Calculated properties

When a (1 1 -1)-oriented GdSb8B7F64 surface (Cm, no. 8) is calculated with r²SCAN+rVV10 (remark: perhaps lowered by a distortion), the surface energy σ is 0.18 J m-2.
When Ir2Y6O (P2_1/c, no. 14) is calculated with r2SCAN, the formation enthalpy is -1.22 eV/atom.
When Ni2Sc3Si3 (Cmcm, no. 63) is calculated with r2SCAN, the formation enthalpy is -0.90 eV/atom.
When the (013) surface of WNiPt (Pnma) (no spin) is calculated with r2SCAN, the surface energy σ is 2.67 J m-2.
We ran PBEsol on a (1 1 2)-oriented BeIr4B3 surface (I4/mcm, no. 140) and found that its surface energy σ is 1.85 J m-2.
We ran r2SCAN on a (0001)-oriented Nb6Zr13C18O2 surface (R-3m, no. 166) and found that its fluorine adsorption energy calculated with the r²SCAN functional is -3.04 eV.
We ran r²SCAN+rVV10 on AlZn2CuSe4 (I-42m, no. 121) and found that its average volume per atom is 21.9 Å³/atom.
We ran r²SCAN+rVV10 on indium(III) selenide (P2_1/c, no. 14) and found that its rigidity modulus is 14 GPa and its Young's modulus E is 35 GPa.
We ran r2SCAN on K24Cs5 (I-43m, no. 217) and found that its formation enthalpy is 0.01 eV/atom.
We ran r²SCAN+rVV10 on IrPS (Pca2_1, no. 29) and found that its net magnetization is 0.00 μB per atom.
We ran LDA on a (0 1 0)-oriented Be2Ta3Si surface (Cmcm, no. 63) and found that its surface energy σ is 3.75 J m-2.
When La2NH3 (Pn-3m, no. 224) is calculated with HSE06, the theoretical energy band gap is 1.12 eV.
When Ga2RhCo (P4/mmm, no. 123) is calculated with r2SCAN, the B0 is 192 GPa.
We ran r2SCAN on a dilute Cu solute in Hf2AgN (Cmcm) and found that its ΔH_sol(Cu) is -0.01 eV, its dissolution energy of copper at saturation is 0.38 eV, its relaxation volume of the Cu solute is -4.2 Å^3 and its solution enthalpy difference (at saturation minus from the element) is 0.39 eV.
We ran r2SCAN on GeWO4 (P2_13, no. 198) and found that its theoretical direct gap Eg^dir is 4.02 eV.
We ran r2SCAN on a (01-15)-oriented VZr2CrN4 surface (R-3m, no. 166) and found that its work function is 3.02 eV.
When SnHfLu2S6 (Pmc2_1, no. 26) is calculated with HSE06, the theoretical direct gap Eg^dir is 1.11 eV.
When CsKBi2Nb2WO12 (C2) is calculated with r2SCAN, the formation enthalpy is -2.26 eV/atom.
When InPdNiAc2 (Amm2, no. 38) is calculated with r2SCAN, the formation enthalpy is -0.59 eV/atom.
When a (1 0 0)-oriented half-Heusler yttrium platinum antimonide surface is calculated with the study of a molecule's splitting in DFT (r²SCAN, on a path from the gas that only a learned potential relaxed) (remark: on (100)), the dissociative adsorption barrier of gas-phase H2 (r2SCAN) is 0 eV.
When Ca4MgS5 (R-3m) is calculated with HSE06, the formation enthalpy is -2.16 eV/atom.
When MoZn6Hg12O17 (Cm, no. 8) is calculated with r2SCAN, the density ρ is 8.65 g/cc, the energy above the convex hull of competing phases is 221 meV per atom and the cohesive energy Ec is 2.65 eV/atom.
When RhLaSe3 (Pnma, no. 62) is calculated with DD-RSH-CAM with spin-orbit coupling, the theoretical DD-RSH-CAM direct–fundamental gap difference Eg,dir − Eg is 0.00 eV.
We ran HSE06 on CdCsAs (P6_3/mmc, no. 194) and found that its theoretical direct gap Eg^dir is 0.55 eV.